Crystal & Case & Method & Remark & Minimum barrier for a single hop converting M–H to hydroxyl, q = -1 [eV] \\
\hline
H_i in low-density a-InGaZnO$_4$ (ρ = 4.75 g/cm³) & average of 4 sites, each coordinated by 1 Ga & HSE06 & a learned potential made the glass; not checked against measurements; in r2SCAN it would probably ionise first at some sites; a larger cell would probably lower r2SCAN's barrier at some sites & 1.76 \\